Computed values

Within HSE06 on r²SCAN geometries, an O atom (bonded to 1 In, 1 Ga and 1 Zn; 3.52 Å from the defect) at interstitial H (charge -1; as a hydroxyl; nearest metals In at 2.5 Å, Zn at 2.6 Å, In at 2.6 Å, Ga at 2.8 Å and Zn at 2.8 Å) in a-InGaZnO4 obtained at a quenching rate of 3 K ps⁻¹ (remark: such values missed their lab check; a learned potential made the glass; it may ionize in a larger cell; metals trap two of the electrons, and in HSE06 such forms are almost never as stable as charge +1) is found to have a C_Q(¹⁷O) of -2.40 MHz.

An O atom (bonded to 4 In at 2.10 to 2.31 Å) in a-In2O3 (undefected host, quenched structure no. 3) was studied in r²SCAN with semicore states (remark: such values missed their lab check; a learned potential made the glass), where its C_Q(¹⁷O) equals 1.51 MHz.